First-principles data

Q: What does optB86b-vdW give for Nb₂Pt (P4/nmm, #129) (remark: doubtful: it includes the strain energy of another functional's geometry)?
A: The formation energy per atom is -0.38 eV/atom.

Task: estimate the SevenNet-l3i5 (machine-learned potential) result for Na3ClBr2 (P-3m1).
Answer: formation energy per atom -1.71 eV/atom

Q: What does MACE-MPA-0 (machine-learned potential) give for Co₃Mo₃Pt₂ (Pmm2, #25)?
A: The formation energy per atom is 0.00 eV/atom.

Q: What does DFT-PBEsol give for Nd2AlNO3 (I4mm)?
A: The formation energy per atom is -2.85 eV/atom.